Computed values

Compound, Symmetry, System, Functional, Remark, Integrated spin magnetization in the atom's Voronoi volume [electrons]
diamond cubic Si, Fd-3m, "Sc on Si's site, charge 0, spin 1/2, about Cs symmetry, nucleus: Si with 4 Si at 2.35 to 2.36 Å, 5.56 Å from the atom with the most spin, mean of 3 alike", DD-PBE0 on HSE06 geometries, sensitive to the k-mesh, 0.021